| Crystal | System | Method | Remark | Isotropic part of the 29Si hyperfine tensor at the atom with the largest spin, charge state +1 [MHz] |
|---|---|---|---|---|
| Si vacancy near the Al2O3/Si(001) interface | 4-fold Si-coordinated site in Si, 4.6 Å away from interface 1, where the upper Si(001) face meets Al2O3 | HSE06 | one site in one model; this method missed its lab check | -262.3 |